rev-vdW-DF2 predicts that Au on W's site in free-standing monolayer 2H-WSe2 (remark: such values missed their lab check) has a transition level ε(0/+) measured from the VBM of 0.26 eV, a transition level ε(0/+) measured down from the CBM of 1.34 eV, a vacuum-referenced (+1/0) charge transition level of -5.05 eV, a transition level ε(-/0) measured from the VBM of 1.00 eV, a transition level ε(-/0) measured down from the CBM of 0.60 eV and a vacuum-referenced (0/-1) charge transition level of -4.31 eV.